Calculated properties

At the DFT-r2SCAN level, an O atom (bonded to 2 Ga and 1 Zn; 3.09 Å from the defect) at interstitial H (charge -1; as a hydroxyl; nearest metals Zn at 2.6 Å, Ga at 2.6 Å, Ga at 2.7 Å, In at 3.3 Å and In at 3.3 Å) in amorphous 1:3:2 indium-gallium-zinc oxide (remark: such values missed their lab check; a learned potential made the glass; metals trap two of the electrons, and in HSE06 such forms are almost never as stable as charge +1) shows a ¹⁷O NMR quadrupolar coupling parameter C_Q of 5.04 MHz and a ηQ of 0.75.

According to DFT-r2SCAN, an O atom (bonded to 1 Ga and 3 Zn; 2.80 Å from the defect) at an O vacancy holding one H (charge -1; as H on metal; the missing O was bonded to 2 In, 1 Ga and 1 Zn; nearest metals Zn at 1.7 Å, Ga at 1.7 Å, In at 2.0 Å, In at 2.3 Å and Zn at 3.2 Å) in InGaZnO4 (amorphous, quench rate = 3 K/ps) (remark: such values missed their lab check; a learned potential made the glass; it may ionize in a larger cell; metals trap two of the electrons, and in HSE06 such forms are almost never as stable as charge +1) has a ¹⁷O NMR quadrupolar coupling parameter C_Q of 2.69 MHz and a ηQ of 0.59.

At the LAK on r²SCAN geometries level, an O atom (bonded to 4 In; 3.74 Å from the defect) at interstitial H (charge +1; as a hydroxyl; nearest metals In at 2.6 Å, In at 2.6 Å, In at 2.8 Å, In at 2.8 Å and In at 3.5 Å) in a-In2O3 (remark: such values missed their lab check; a learned potential made the glass) shows a ¹⁷O NMR quadrupolar coupling parameter C_Q of -2.75 MHz.

At the HSE06 on r²SCAN geometries level, an O atom (bonded to 1 In, 1 Ga and 1 Zn; 2.72 Å from the defect) at interstitial H (charge -1; as H on metal; nearest metals Zn at 1.6 Å, Zn at 1.7 Å, Zn at 2.9 Å, Ga at 3.2 Å and In at 3.5 Å) in amorphous In-Ga-Zn oxide (In:Ga:Zn = 1:1:4) (remark: such values missed their lab check; a learned potential made the glass; usually not the lowest form at this charge; includes a lasting rearrangement of the glass; the sign means little, as η is near 1) shows a ¹⁷O NMR quadrupolar coupling parameter C_Q of 4.91 MHz.

At the LAK on r²SCAN geometries level, an O atom (bonded to 3 Ga; 2.66 Å from the defect) at an O vacancy (charge 0; the missing O was bonded to 3 Ga; nearest metals Ga at 1.5 Å, Ga at 1.7 Å, Ga at 2.6 Å, Ga at 3.4 Å and Zn at 3.4 Å) in amorphous In-Ga-Zn oxide (In:Ga:Zn = 1:2:1) (remark: such values missed their lab check; a learned potential made the glass) shows a ¹⁷O NMR quadrupolar coupling parameter C_Q of 5.93 MHz.

At the DFT-r2SCAN level, an O atom (bonded to 1 Ga and 2 Zn at 1.82 to 1.89 Å) in amorphous 2:1:1 indium-gallium-zinc oxide (melt-quench model no. 2, without defects) (remark: such values missed their lab check; a learned potential made the glass) shows a ¹⁷O NMR quadrupolar coupling parameter C_Q of 5.32 MHz and a ηQ of 0.41.

At the DFT-r2SCAN level, an O atom (bonded to 3 In; 3.57 Å from the defect) at an O vacancy holding one H (charge -1; as H on metal; the missing O was bonded to 3 In; nearest metals In at 1.7 Å, In at 1.9 Å, In at 2.4 Å, Ga at 3.4 Å and In at 3.4 Å) in amorphous In-Ga oxide (In:Ga = 1:1) (remark: such values missed their lab check; a learned potential made the glass; metals trap two of the electrons, and in HSE06 such forms are almost never as stable as charge +1) shows a ¹⁷O NMR quadrupolar coupling parameter C_Q of 4.49 MHz and a ηQ of 0.64.

At the HSE06 on r²SCAN geometries level, an O atom (bonded to 3 In; 3.92 Å from the defect) at interstitial H (charge -1; as a hydroxyl; nearest metals Zn at 2.5 Å, Zn at 2.5 Å, Zn at 2.7 Å, In at 2.9 Å and Zn at 3.1 Å) in amorphous indium-zinc oxide (1:2 In:Zn) (remark: such values missed their lab check; a learned potential made the glass; it may ionize in a larger cell; metals trap two of the electrons, and in HSE06 such forms are almost never as stable as charge +1; includes a lasting rearrangement of the glass) shows a ¹⁷O NMR quadrupolar coupling parameter C_Q of 5.60 MHz.

At the DFT-r2SCAN level, an O atom (of a hydroxyl; neighbours Zn at 2.00 Å (which has 4 O), Zn at 2.04 Å (4 O), In at 2.39 Å (6 O); H at 0.967 Å; 0.97 Å from the defect) at an O vacancy holding two H (charge +2; as one H on metal and a hydroxyl; the missing O was bonded to 2 In and 2 Zn; nearest metals In at 2.0 Å, Zn at 2.5 Å, In at 2.8 Å, Zn at 3.1 Å and Zn at 3.5 Å) in amorphous 1:1:2 indium-gallium-zinc oxide (remark: such values missed their lab check; a learned potential made the glass) shows a ¹⁷O NMR quadrupolar coupling parameter C_Q of -6.31 MHz and a ηQ of 0.22.

According to HSE06 on r²SCAN geometries, an O atom (bonded to 3 Ga at 1.82 to 1.95 Å) (the lower in coupling of 2 such) in amorphous gallium-zinc oxide (5:1 Ga:Zn) (melt-quench model no. 1, without defects) (remark: such values missed their lab check; a learned potential made the glass) has a ¹⁷O NMR quadrupolar coupling parameter C_Q of 5.81 MHz.

According to HSE06 on r²SCAN geometries, an O atom (bonded to 3 In; 2.70 Å from the defect) (the lower in coupling of 2 such) at an O vacancy (charge 0; the missing O was bonded to 3 In; nearest metals In at 1.8 Å, In at 2.3 Å, In at 2.3 Å, In at 3.1 Å and In at 3.6 Å) in amorphous 10:1:1 indium-gallium-zinc oxide (remark: such values missed their lab check; a learned potential made the glass; it may ionize in a larger cell) has a ¹⁷O NMR quadrupolar coupling parameter C_Q of 5.19 MHz.

At the r²SCAN with semicore states level, an O atom (bonded to 1 In, 1 Ga and 2 Zn at 1.84 to 2.27 Å) in amorphous In-Ga-Zn oxide (In:Ga:Zn = 2:2:1) (defect-free, quenched sample 4) (remark: such values missed their lab check; a learned potential made the glass) shows a ¹⁷O NMR quadrupolar coupling parameter C_Q of 2.10 MHz.

According to DFT-r2SCAN, an O atom (bonded to 3 Ga at 1.82 to 1.89 Å) in amorphous indium-gallium oxide (1:5 In:Ga) (melt-quench model no. 1, without defects) (remark: such values missed their lab check; a learned potential made the glass) has a ¹⁷O NMR quadrupolar coupling parameter C_Q of 5.28 MHz and a ηQ of 0.19.

At the DFT-r2SCAN level, an O atom (bonded to 3 Ga; 2.45 Å from the defect) at an O vacancy holding one H (charge -1; as H on metal; the missing O was bonded to 3 Ga; nearest metals Ga at 1.5 Å, Ga at 1.6 Å, Ga at 2.1 Å, Ga at 2.7 Å and Ga at 3.4 Å) in amorphous In-Ga-Zn oxide (In:Ga:Zn = 1:4:1) (remark: such values missed their lab check; a learned potential made the glass; metals trap two of the electrons, and in HSE06 such forms are almost never as stable as charge +1) shows a ¹⁷O NMR quadrupolar coupling parameter C_Q of 5.57 MHz and a ηQ of 0.23.

According to HSE06 on r²SCAN geometries, an O atom (bonded to 2 In, 1 Ga and 1 Zn; 2.65 Å from the defect) at an O vacancy holding one H (charge -1; as H on metal; the missing O was bonded to 2 In, 1 Ga and 1 Zn; nearest metals In at 2.0 Å, Zn at 2.0 Å, Ga at 2.5 Å, In at 2.6 Å and Zn at 3.1 Å) in amorphous In-Ga-Zn oxide (In:Ga:Zn = 1:3:6) (remark: such values missed their lab check; a learned potential made the glass; the structure isn't a minimum in HSE06; metals trap two of the electrons, and in HSE06 such forms are almost never as stable as charge +1; includes a lasting rearrangement of the glass) has a ¹⁷O NMR quadrupolar coupling parameter C_Q of 1.75 MHz.

According to LAK on r²SCAN geometries, an O atom (bonded to 2 In and 1 Ga; 2.30 Å from the defect) at an O vacancy holding one H (charge +1; as H on metal; the missing O was bonded to 2 In and 1 Ga; nearest metals Ga at 1.9 Å, In at 2.0 Å, In at 2.1 Å, Ga at 3.4 Å and In at 3.6 Å) in amorphous In-Ga oxide (In:Ga = 2:1) (remark: such values missed their lab check; a learned potential made the glass) has a ¹⁷O NMR quadrupolar coupling parameter C_Q of 3.29 MHz.

At the LAK on r²SCAN geometries level, an O atom (bonded to 4 In; 2.85 Å from the defect) at an O vacancy (charge 0; the missing O was bonded to 3 In and 1 Zn; nearest metals In at 1.8 Å, Zn at 2.4 Å, In at 2.6 Å, In at 2.7 Å and In at 3.0 Å) in amorphous indium-zinc oxide (5:1 In:Zn) (remark: such values missed their lab check; a learned potential made the glass; it may ionize in a larger cell) shows a ¹⁷O NMR quadrupolar coupling parameter C_Q of -0.65 MHz.

According to LAK on r²SCAN geometries, an O atom (bonded to 2 In and 2 Zn at 1.98 to 2.20 Å) in amorphous indium-zinc oxide (1:3 In:Zn) (melt-quench model no. 1, without defects) (remark: such values missed their lab check; a learned potential made the glass) has a ¹⁷O NMR quadrupolar coupling parameter C_Q of 2.18 MHz.

According to DFT-r2SCAN, an O atom (bonded to 3 Ga; 3.78 Å from the defect) at an O vacancy (charge +2; the missing O was bonded to 3 Ga; nearest metals Ga at 2.6 Å, Ga at 2.8 Å, Ga at 2.8 Å, Ga at 3.0 Å and Ga at 3.2 Å) in amorphous Ga2O3 (remark: such values missed their lab check; a learned potential made the glass) has a ¹⁷O NMR quadrupolar coupling parameter C_Q of 4.89 MHz and a ηQ of 0.67.

According to HSE06 on r²SCAN geometries, an O atom (bonded to 1 Ga and 2 Zn; 2.97 Å from the defect) at an O vacancy holding two H (charge 0; as two H on metals; the missing O was bonded to 1 Ga and 3 Zn; nearest metals Zn at 1.6 Å, Ga at 1.9 Å, Zn at 1.9 Å, Zn at 3.0 Å and Zn at 3.2 Å) in amorphous gallium-zinc oxide (1:2 Ga:Zn) (remark: such values missed their lab check; a learned potential made the glass; the sign means little, as η is near 1) has a ¹⁷O NMR quadrupolar coupling parameter C_Q of 4.95 MHz.

According to LAK on r²SCAN geometries, an O atom (bonded to 2 In and 2 Zn; 2.84 Å from the defect) at interstitial H (charge -1; as H on metal; nearest metals Zn at 1.7 Å, In at 2.0 Å, In at 2.6 Å, Zn at 3.0 Å and Ga at 3.1 Å) in amorphous In-Ga-Zn oxide (In:Ga:Zn = 5:1:6) (remark: such values missed their lab check; a learned potential made the glass; usually not the lowest form at this charge; the sign means little, as η is near 1) has a ¹⁷O NMR quadrupolar coupling parameter C_Q of 2.86 MHz.

At the LAK on r²SCAN geometries level, an O atom (of a hydroxyl; neighbours In at 2.19 Å (which has 6 O), In at 2.21 Å (6 O), In at 2.44 Å (6 O); H at 0.966 Å; 0.97 Å from the defect) at interstitial H (charge +1; as a hydroxyl; nearest metals Zn at 2.3 Å, In at 2.6 Å, In at 2.7 Å, In at 2.7 Å and Zn at 3.0 Å) in amorphous In-Ga-Zn oxide (In:Ga:Zn = 5:1:3) (remark: such values missed their lab check; a learned potential made the glass) shows a ¹⁷O NMR quadrupolar coupling parameter C_Q of -7.52 MHz and a ηQ of 0.52.

At the HSE06 on r²SCAN geometries level, an O atom (bonded to 1 In and 2 Zn; 3.60 Å from the defect) at interstitial H (charge -1; as a hydroxyl; nearest metals In at 2.7 Å, In at 2.8 Å, In at 2.9 Å, Ga at 2.9 Å and Zn at 3.1 Å) in amorphous In-Ga-Zn oxide (In:Ga:Zn = 3:1:1) (remark: such values missed their lab check; a learned potential made the glass; it may ionize in a larger cell; metals trap two of the electrons, and in HSE06 such forms are almost never as stable as charge +1; includes a lasting rearrangement of the glass) shows a ¹⁷O NMR quadrupolar coupling parameter C_Q of 5.30 MHz.

At the HSE06 on r²SCAN geometries level, an O atom (bonded to 2 In and 2 Zn; to 2 In and 1 Zn without the defect; 3.33 Å from the defect) at interstitial H (charge -1; as a hydroxyl; nearest metals Zn at 2.2 Å, Zn at 2.4 Å, In at 2.6 Å, In at 2.6 Å and In at 2.7 Å) in amorphous indium-zinc oxide (1:1 In:Zn) (remark: such values missed their lab check; a learned potential made the glass; metals trap two of the electrons, and in HSE06 such forms are almost never as stable as charge +1; includes a lasting rearrangement of the glass) shows a ¹⁷O NMR quadrupolar coupling parameter C_Q of -3.89 MHz.